Calculated properties

## Nb5CoRu5Pt (Imm2, no. 44)
DFT (r2SCAN) results
formation energy from the elements: -0.3 eV atom⁻¹